RPBE on rescaled r2SCAN geometries run on hexagonal WC (tungsten carbide) (P-6m2, hexagonal), interstitial N, N takes a site of C and pushes that atom out, under 1 bar each of NH3 and H2, if no compound forms (remark: not checked against measurements) finished: log10 of the solubility in N atoms per host atom (100 °C) = -62.6, log10 of the solubility in N atoms per host atom (400 °C) = -34.3, log10 of the solubility in N atoms per host atom (800 °C) = -21.1
DFT (r2SCAN) run on Mo3Si (Pm-3n), interstitial N, under 1 bar each of NH3 and H2, if no compound forms (remark: not checked against measurements) finished: log10 of the solubility in N atoms per host atom (100 °C) = -39.0, log10 of the solubility in N atoms per host atom (400 °C) = -20.8, log10 of the solubility in N atoms per host atom (800 °C) = -12.1
RPBE on rescaled r2SCAN geometries run on hexagonal Ta2AlC (P6_3/mmc, hexagonal), interstitial N, under 1 bar each of NH3 and H2, if no compound forms (remark: not checked against measurements; beyond the dilute limit, so only a formal value) finished: log10 of the solubility in N atoms per host atom (100 °C) = 6.2, log10 of the solubility in N atoms per host atom (400 °C) = 3.7, log10 of the solubility in N atoms per host atom (800 °C) = 2.7
PBEsol on rescaled r2SCAN geometries run on Ni2Al3 (P-3m1), interstitial N, under 1 bar each of NH3 and H2, if no compound forms (remark: not checked against measurements; the lowest interstitial has a host atom off its site, which may take a high barrier to reach; in the undisturbed crystal it would dissolve less, bind to vacancies more strongly and perhaps move faster) finished: log10 of the solubility in N atoms per host atom (100 °C) = -18.1, log10 of the solubility in N atoms per host atom (400 °C) = -9.1, log10 of the solubility in N atoms per host atom (800 °C) = -4.8
RPBE on rescaled r2SCAN geometries run on orthorhombic TiSi2 (titanium disilicide) (Cmcm, orthorhombic), interstitial N, under 1 bar of N2, if no compound forms (remark: not checked against measurements) finished: log10 of the solubility in N atoms per host atom (100 °C) = -25.1, log10 of the solubility in N atoms per host atom (400 °C) = -16.2, log10 of the solubility in N atoms per host atom (800 °C) = -12.0